- orthorhombic La3Cu (Pnma): PET-OMat-S (machine-learned potential) min. optical phonon freq. at Γ (imag. as negative) 27.63 1/cm
- tetragonal CoIr5Si3 (I-4m2): PET-OMat-S (machine-learned potential) min. optical phonon freq. at Γ (imag. as negative) 60.20 1/cm
- cubic Fe6Ga2N (Fm-3m): GGA-PBEsol min. optical phonon freq. at Γ (imag. as negative) 140.3 1/cm
- tetragonal TaW7 (I4/mmm): HSE min. optical phonon freq. at Γ (imag. as negative) 132.8 1/cm
- trigonal Cd5Hg3S8 (P3m1): Stillinger-Weber (force field) min. optical phonon freq. at Γ (imag. as negative) 26.66 1/cm
- rhombohedral Cr2SnC (R3m): MACE-MPA-0 (machine-learned potential) min. optical phonon freq. at Γ (imag. as negative) 36.17 1/cm
- rhombohedral Nb3Si4C7 (R3m): SevenNet-0 (machine-learned potential) min. optical phonon freq. at Γ (imag. as negative) 49.22 1/cm
- tetragonal KNaAl2Ge2 (P4mm), under 8 GPa: r²SCAN min. optical phonon freq. at Γ (imag. as negative) 88.94 1/cm
- cubic Fe7Cu (Fm-3m): EAM (force field) min. optical phonon freq. at Γ (imag. as negative) 92.19 1/cm
- monoclinic C32H16O6 (P21/c), under 1 GPa: rVV10 min. optical phonon freq. at Γ (imag. as negative) 14.26 1/cm
- GaVO4 (I41/amd): PET-MAD-S 1.6+D3(BJ) (machine-learned potential) min. optical phonon freq. at Γ (imag. as negative) 123.5 1/cm
- orthorhombic Au2GaPb2 (Cmc21): r²SCAN min. optical phonon freq. at Γ (imag. as negative) 16.17 1/cm